Within r2SCAN meta-GGA, Y3Sc2 [C2/c, no. 15] is found to have a cell parameter a of 11.56 angstrom, a unit-cell edge length b of 6.103 angstrom, a c-axis lattice parameter of 8.980 angstrom, a ρ_calc of 3.978 g/cm³, a mean NN distance of 3.367 angstrom and an angle β between the conventional lattice vectors a and c of 109.9 deg.
Rh substituting for Ti (Rh_Ti) in C54 TiSi2 (6.25% Rh) was studied in r2SCAN meta-GGA, where its cell parameter a equals 4.759 angstrom, its unit-cell edge length b equals 8.235 angstrom, its c-axis lattice parameter equals 8.506 angstrom, its mean dopant–neighbour distance over the 10 closest atoms equals 2.703 angstrom and its volumetric strain based on volume per atom equals -0.542 %.